Calculated properties

Crystal  Symmetry  Functional  Result
CuAu8Zn2  C2/m  r2SCAN  copper electric field gradient (V_zz) -0.82 ×10²¹ V/m²; Cu-site field-gradient asymmetry parameter 0.35; magnitude of the Cu quadrupole coupling constant 4.38 MHz; highest NQR transition frequency for Cu 2.24 MHz; zinc electric field gradient (V_zz) -1.90 ×10²¹ V/m²; Zn-site field-gradient asymmetry parameter 0.54
Zr2Mn3Fe  C2, #5  r2SCAN  zirconium electric field gradient (V_zz) -2.25 ×10²¹ V/m²; Zr-site field-gradient asymmetry parameter 0.97; magnitude of the Zr quadrupole coupling constant 9.56 MHz; highest NQR transition frequency for Zr 2.54 MHz; iron electric field gradient (V_zz) -2.31 ×10²¹ V/m²; Fe-site field-gradient asymmetry parameter 0.04
Ca10AlTi8TaSi10O50  P-1, #2  r2SCAN  aluminum electric field gradient (V_zz) -2.99 ×10²¹ V/m²; Al-site field-gradient asymmetry parameter 0.33; magnitude of the Al quadrupole coupling constant 10.6 MHz; highest NQR transition frequency for Al 3.11 MHz; tantalum electric field gradient (V_zz) -54.6 ×10²¹ V/m²; Ta-site field-gradient asymmetry parameter 0.23
BaAc2TiN4  Cmcm, #63  r2SCAN  barium electric field gradient (V_zz) 7.72 ×10²¹ V/m²; Ba-site field-gradient asymmetry parameter 0.49; magnitude of the Ba quadrupole coupling constant 44.1 MHz; highest NQR transition frequency for Ba 22.9 MHz; actinium electric field gradient (V_zz) -12.0 ×10²¹ V/m²; Ac-site field-gradient asymmetry parameter 0.52
Cs3NbF8  P63mc, #186  r2SCAN  cesium electric field gradient (V_zz) -5.07 ×10²¹ V/m²; Cs-site field-gradient asymmetry parameter 0.14; magnitude of the Cs quadrupole coupling constant 0.420 MHz; highest NQR transition frequency for Cs 0.090 MHz; niobium electric field gradient (V_zz) -4.93 ×10²¹ V/m²; Nb-site field-gradient asymmetry parameter 0.00
ZrNi2Cu  Pmmn  r2SCAN  zirconium electric field gradient (V_zz) 2.47 ×10²¹ V/m²; Zr-site field-gradient asymmetry parameter 0.11; magnitude of the Zr quadrupole coupling constant 10.5 MHz; highest NQR transition frequency for Zr 3.14 MHz; nickel electric field gradient (V_zz) -0.89 ×10²¹ V/m²; Ni-site field-gradient asymmetry parameter 0.29
Na2Al2O(BO3)2  P-31c, #163  r2SCAN  aluminum electric field gradient (V_zz) -0.40 ×10²¹ V/m²; Al-site field-gradient asymmetry parameter 0.00; magnitude of the Al quadrupole coupling constant 1.43 MHz; highest NQR transition frequency for Al 0.429 MHz; boron electric field gradient (V_zz) 2.67 ×10²¹ V/m²; B-site field-gradient asymmetry parameter 0.00
Pd2Au2Sn  Imma, #74  r2SCAN  palladium electric field gradient (V_zz) -1.44 ×10²¹ V/m²; Pd-site field-gradient asymmetry parameter 0.71; magnitude of the Pd quadrupole coupling constant 23.0 MHz; highest NQR transition frequency for Pd 6.39 MHz; tin electric field gradient (V_zz) -9.12 ×10²¹ V/m²; Sn-site field-gradient asymmetry parameter 0.57
Cd5GeBr12  C2/m, #12  r²SCAN+rVV10  germanium electric field gradient (V_zz) 0.74 ×10²¹ V/m²; Ge-site field-gradient asymmetry parameter 0.00; magnitude of the Ge quadrupole coupling constant 3.50 MHz; highest NQR transition frequency for Ge 0.583 MHz
Y3Pd4Al2  C2/m  r2SCAN  aluminum electric field gradient (V_zz) 3.43 ×10²¹ V/m²; Al-site field-gradient asymmetry parameter 0.15; magnitude of the Al quadrupole coupling constant 12.2 MHz; highest NQR transition frequency for Al 3.64 MHz
NaLiZn2F6  C2/c, #15  r2SCAN  sodium electric field gradient (V_zz) 0.83 ×10²¹ V/m²; Na-site field-gradient asymmetry parameter 0.54; magnitude of the Na quadrupole coupling constant 2.08 MHz; highest NQR transition frequency for Na 1.09 MHz; lithium electric field gradient (V_zz) -0.10 ×10²¹ V/m²; Li-site field-gradient asymmetry parameter 0.74
KCrO3(IO3)  P21/c, #14  r²SCAN+rVV10  potassium electric field gradient (V_zz) 1.53 ×10²¹ V/m²; K-site field-gradient asymmetry parameter 1; magnitude of the K quadrupole coupling constant 2.22 MHz; highest NQR transition frequency for K 1.28 MHz; chromium electric field gradient (V_zz) 4.49 ×10²¹ V/m²; Cr-site field-gradient asymmetry parameter 0.23
RaPb3F8  I4/mmm, #139  r2SCAN  radium electric field gradient (V_zz) 0.149 ×10²¹ V/m²; Ra-site field-gradient asymmetry parameter 0.00; fluorine electric field gradient (V_zz) -2.44 ×10²¹ V/m²; F-site field-gradient asymmetry parameter 0.12
La3BeTiS7  P63, #173  r2SCAN  lanthanum electric field gradient (V_zz) 12.0 ×10²¹ V/m²; La-site field-gradient asymmetry parameter 0.30; magnitude of the La quadrupole coupling constant 59.7 MHz; highest NQR transition frequency for La 12.7 MHz; beryllium electric field gradient (V_zz) -0.008 ×10²¹ V/m²; Be-site field-gradient asymmetry parameter 0.74
YCu6Al5  Fddd, #70  r2SCAN  yttrium electric field gradient (V_zz) 3.90 ×10²¹ V/m²; Y-site field-gradient asymmetry parameter 0.42
Ba2B2O5  Immm, #71  r2SCAN  barium electric field gradient (V_zz) 16.6 ×10²¹ V/m²; Ba-site field-gradient asymmetry parameter 0.32; magnitude of the Ba quadrupole coupling constant 94.8 MHz; highest NQR transition frequency for Ba 48.2 MHz; boron electric field gradient (V_zz) 2.51 ×10²¹ V/m²; B-site field-gradient asymmetry parameter 0.46